DFT results

LiReO₂F₄ (P4̄2₁m, No. 113) was studied in r2SCAN+rVV10, where its electrons per atom (filled shells, Re 5d) equals 3.7, its band centre from the valence band top (filled shells, Re 5d) equals -4.45 eV, its electrons per atom (filled shells, O 2p) equals 4.4, its band centre from the valence band top (filled shells, O 2p) equals -1.78 eV, its electrons per atom (filled shells, F 2p) equals 5.6 and its band centre from the valence band top (filled shells, F 2p) equals -2.50 eV. Na₂BiInCl₆ (R3, No. 146) was studied in r2SCAN+rVV10, where its electrons per atom (filled shells, Bi 6s) equals 2.0, its band centre from the valence band top (filled shells, Bi 6s) equals -9.71 eV, its electrons per atom (filled shells, Bi 6p) equals 1.8, its electrons per atom (filled shells, In 5s) equals 1.9, its band centre from the valence band top (filled shells, In 5s) equals -1.72 eV and its electrons per atom (filled shells, In 5p) equals 0.7. DyRh₃C (Pm3̄m, No. 221) was studied in r2SCAN, where its electrons per atom (filled shells, Dy 5d) equals 2.0, its band centre from the Fermi level (filled shells, Dy 5d) equals -3.35 eV, its electrons per atom (filled shells, Rh 4d) equals 8.1, its band centre from the Fermi level (filled shells, Rh 4d) equals -3.00 eV, its electrons per atom (filled shells, C 2p) equals 3.1 and its band centre from the Fermi level (filled shells, C 2p) equals -6.00 eV. Zr6MnAs2 (P-62m) was studied in r2SCAN, where its electrons per atom (filled shells, Zr 4d) equals 3.1, its band centre from the Fermi level (filled shells, Zr 4d) equals -1.70 eV, its electrons per atom (filled shells, Mn 3d) equals 5.7, its band centre from the Fermi level (filled shells, Mn 3d) equals -2.40 eV, its electrons per atom (filled shells, As 4s) equals 1.5 and its band centre from the Fermi level (filled shells, As 4s) equals -11.63 eV. MgPd₂Te (P4/mmm, No. 123) was studied in r2SCAN, where its electrons per atom (filled shells, Pd 4d) equals 9.5, its band centre from the Fermi level (filled shells, Pd 4d) equals -2.96 eV, its electrons per atom (filled shells, Te 5s) equals 1.8, its band centre from the Fermi level (filled shells, Te 5s) equals -12.42 eV, its electrons per atom (filled shells, Te 5p) equals 4.4 and its band centre from the Fermi level (filled shells, Te 5p) equals -4.72 eV. ScTiNiCu (F4̄3m, No. 216) was studied in r2SCAN, where its electrons per atom (filled shells, Sc 3d) equals 2.0, its band centre from the Fermi level (filled shells, Sc 3d) equals -2.36 eV, its electrons per atom (filled shells, Ti 3d) equals 2.9, its band centre from the Fermi level (filled shells, Ti 3d) equals -1.88 eV, its electrons per atom (filled shells, Ni 3d) equals 8.8 and its band centre from the Fermi level (filled shells, Ni 3d) equals -2.28 eV. Within r2SCAN, Fe₂ZrIn (Pmma, No. 51) is found to have an electrons per atom (filled shells, Fe 3d) of 6.8, a band centre from the Fermi level (filled shells, Fe 3d) of -2.51 eV, an electrons per atom (filled shells, Zr 4d) of 3.1, a band centre from the Fermi level (filled shells, Zr 4d) of -2.12 eV, an electrons per atom (filled shells, In 5s) of 1.2 and a band centre from the Fermi level (filled shells, In 5s) of -6.38 eV. MgCoRuO₆ (P3̄1c, No. 163) was studied in r2SCAN+U, where its electrons per atom (filled shells, Co 3d) equals 7.1, its band centre from the Fermi level (filled shells, Co 3d) equals -2.63 eV, its electrons per atom (filled shells, Ru 4d) equals 5.3, its band centre from the Fermi level (filled shells, Ru 4d) equals -5.21 eV, its electrons per atom (filled shells, O 2p) equals 4.8 and its band centre from the Fermi level (filled shells, O 2p) equals -3.42 eV. dinickel germanide (P6₃/mmc, No. 194) was studied in r2SCAN, where its electrons per atom (filled shells, Ni 3d) equals 8.9, its band centre from the Fermi level (filled shells, Ni 3d) equals -2.15 eV, its electrons per atom (filled shells, Ge 4s) equals 1.5, its band centre from the Fermi level (filled shells, Ge 4s) equals -10.08 eV, its electrons per atom (filled shells, Ge 4p) equals 3.1 and its band centre from the Fermi level (filled shells, Ge 4p) equals -4.81 eV. Within r2SCAN, AgNbF₆ (R3̄, No. 148) is found to have an electrons per atom (filled shells, Ag 4d) of 9.9, a band centre from the valence band top (filled shells, Ag 4d) of -0.52 eV, an electrons per atom (filled shells, Nb 4d) of 2.2, a band centre from the valence band top (filled shells, Nb 4d) of -5.78 eV, an electrons per atom (filled shells, F 2p) of 5.5 and a band centre from the valence band top (filled shells, F 2p) of -4.29 eV. Within r2SCAN+rVV10, La₈Ge₃Sb₃ (C2, No. 5) is found to have an electrons per atom (filled shells, La 5d) of 2.1, a band centre from the Fermi level (filled shells, La 5d) of -2.08 eV, an electrons per atom (filled shells, La 4f) of 0.1, a band centre from the Fermi level (filled shells, La 4f) of -1.55 eV, an electrons per atom (filled shells, Ge 4s) of 1.4 and a band centre from the Fermi level (filled shells, Ge 4s) of -7.81 eV. Within r2SCAN, Ba₈NiAu₃ (C222, No. 21) is found to have an electrons per atom (filled shells, Ba 5p) of 6.0, a band centre from the Fermi level (filled shells, Ba 5p) of -14.56 eV, an electrons per atom (filled shells, Ni 3d) of 9.2, a band centre from the Fermi level (filled shells, Ni 3d) of -1.51 eV, an electrons per atom (filled shells, Au 5d) of 9.8 and a band centre from the Fermi level (filled shells, Au 5d) of -4.93 eV. LaYAl₄ (F4̄3m, No. 216) was studied in r2SCAN, where its electrons per atom (filled shells, La 5d) equals 2.5, its band centre from the Fermi level (filled shells, La 5d) equals -2.06 eV, its electrons per atom (filled shells, La 4f) equals 0.1, its band centre from the Fermi level (filled shells, La 4f) equals -1.42 eV, its electrons per atom (filled shells, Y 4d) equals 2.1 and its band centre from the Fermi level (filled shells, Y 4d) equals -1.85 eV. Within r2SCAN, La₂CoPN (P2₁/m, No. 11) is found to have an electrons per atom (filled shells, La 5d) of 1.9, a band centre from the Fermi level (filled shells, La 5d) of -2.57 eV, an electrons per atom (filled shells, La 4f) of 0.2, a band centre from the Fermi level (filled shells, La 4f) of -2.04 eV, an electrons per atom (filled shells, Co 3d) of 7.8 and a band centre from the Fermi level (filled shells, Co 3d) of -1.97 eV. Within r2SCAN, La5O4F7 (C2) is found to have an electrons per atom (filled shells, F 2p) of 5.5 and a band centre from the valence band top (filled shells, F 2p) of -3.57 eV. Within r2SCAN, Pd₅ZnAs (P4/mmm, No. 123) is found to have an electrons per atom (filled shells, Pd 4d) of 9.3, a band centre from the Fermi level (filled shells, Pd 4d) of -2.67 eV, an electrons per atom (filled shells, Zn 3d) of 10, a band centre from the Fermi level (filled shells, Zn 3d) of -6.76 eV, an electrons per atom (filled shells, As 4s) of 1.6 and a band centre from the Fermi level (filled shells, As 4s) of -12.11 eV.